First-principles data

| Compound | Symmetry | Method | Surface energy γ [J m-2] |
|---|---|---|---|
| Sn2Co6B (111) | Fm-3m | r2SCAN meta-GGA | 1.40 |
| Rh2NiMg3 (010) | Cmmm | r2SCAN meta-GGA | 1.64 |